* rhombohedral Pb<sub>2</sub>O<sub>3</sub> (R-3): r2SCAN calculated minimum direct energy gap 2.40 eV
* tetragonal Na<sub>2</sub>HgO<sub>2</sub> (I4/mmm): HSE06 calculated minimum direct energy gap 2.99 eV